Crystal  Symmetry  System  Functional  Remark  Result
Al2In4B2Sb7As  Amm2, No. 38  -  LDA  -  mean atomic volume 26.7 Å³ per atom
Hf2ZrCN2  C2, No. 5  -  PBE  -  mean N–neighbor distance (6 nearest neighbors) 2.308 Å; mean C–neighbor distance (6 nearest neighbors) 2.287 Å
(10-10) Ti2ZrC3 surface  P-3m1, No. 164  thickness t = 11.0 Å  PBE  -  work function 3.94 eV
ScYGeSiO7  P1, No. 1  -  r2SCAN  -  calculated band gap 5.12 eV
Cd2ZnSeTe2  P3m1  (11-20) surface, 8.8 Å film  PBEsol  -  ionization potential (IP) 5.38 eV
(110) zinc-blende AlAs surface  F-43m, No. 216  thickness t = 10.1 Å  PBE  -  mean nearest-neighbour (NN) spacing 2.463 Å; slab thickness between the outermost nuclei 8.549 Å; minimum nearest-neighbour distance 2.442 Å
La  -  slab model of the (10-10) surface, thickness of about 10 Å, with substitution of the outermost La by Sc  r2SCAN+rVV10  -  work function 3.48 eV
Cu2SrSb2  P4/nmm, No. 129  Au on the Cu site (Au_Cu) (5-fold site), Au doping level: 12.5%  PBE  doubtful: the k-mesh, or the interpolation on it, may be too coarse  N(E) within ~0.4 eV of E_F 0.258 states/eV per atom